At the r2SCAN level, a substitutional Pb impurity at the As site in Ag2InAsTe4 (I-4) (1 out of 4) shows a lattice constant a of 6.567 Å, a lattice constant c of 12.75 Å, a mean distance from the doped site to its 4 nearest neighbours of 3.053 Å and a change in volume per atom of 1.221 %.